DFT results

F/AlN(101̄0) with 6.5 F atoms nm⁻² adsorbed on the originally clean surface, periodic surface cell, 0.93 nm² in area
functional: RPBE//r²SCAN+rVV10
remark: a rebuilt layer, which a real surface needn't reach
shift of the vacuum level from the unmodified surface (against the potential deep in the slab): 1.66 eV